[r2SCAN with HSE06 band edges] orthorhombic LaS2 (Pnma, No. 62), fluorine on the sulfur site, 4c site (0.1, 0.25, 0.66), most favorable growth conditions for this defect: energy of formation for net charge +1 with the electron chemical potential at the VBM = 0.57 eV, energy of formation for net charge 0 with the electron chemical potential at the VBM = 1.61 eV, energy of formation for net charge -1 with the electron chemical potential at the VBM = 2.37 eV
[DFT-HSE06] cubic Hf3N4 (I-43d), interstitial Li: trap level E_t − E_v (1+/0) = 1.95 eV, trap depth E_c − E_t (1+/0) = 0.00 eV